Calculations on Mo-site Sb (Sb_Mo) (site 2 of 2) in hexagonal Mo₃N₄Ti (No. 187) (1 out of 12) with MACE-MPA-0 (machine-learned potential) yield a substitutional energy of 4.7 eV.
With DFT (PBEsol), we obtain for monoclinic Ga₃PSb₂ (No. 8) (remark: doubtful: the gap is so narrow that the bands may be crossed or inverted) a theoretical band gap Eg of 0.1 eV.
Calculations on wolframite-type MgO₄W (No. 13) with r2SCAN meta-GGA yield a formation energy of -2.7 eV atom⁻¹. As measured, it has a formation enthalpy of -345.2 kcal/mol, or -2.495 eV/atom (298 K).
With HSE06 hybrid DFT, we obtain for monoclinic Al₂GaIn₂N₆Sc (No. 8) a theoretical band gap Eg of 2.8 eV.
With rigid-ion Morse (force field), we obtain for rhombohedral Ge₂MgO₆Zn (No. 146) a C44 of 59.92 GPa, a Poisson's ratio (Hill) of 0.295, a vL (polycrystal) of 7.431 km s⁻¹, a polycrystalline transverse sound velocity of 4.004 km s⁻¹ and a Debye temperature from elastic wave velocities of 621.2 K.
With MACE-MPA-0+D3(BJ) (machine-learned potential), we obtain for O-site N (N_O) (site 4 of 4) in orthorhombic HfO₈Si₂Sn (No. 35) (1 out of 16) a substitutional energy of 4.8 eV.
With rev-vdW-DF2, we obtain for a sheet of trigonal AgP₂S₆Sc (No. 163) (1L) a theoretical lowest direct bandgap of 1.994 eV.
Calculations on a neutral Te vacancy (V_Te) (site 2 of 2) in trigonal Mo₃Se₆Te₂W (No. 156) (periodic cell with 36 atoms) with PBE+D3(BJ) yield an average outward movement of the atoms coordinating the defect site of -0.053 angstrom and a largest host-atom relaxation distance of 0.058 angstrom.